Calculated properties

At the PBEsol level, bromine atoms randomly occupying aluminum lattice sites in Al in #225 (concentration of 5.8 per 100 host sites) (remark: the lattice partly rebuilt itself on relaxing; a cell changed shape, which a film might not allow) shows a typical distance from Br to the nearest Br of 3.87 Å, a typical distance from Br to the nearest Al of 2.58 Å and a typical distance from Al to the nearest Al of 2.76 Å.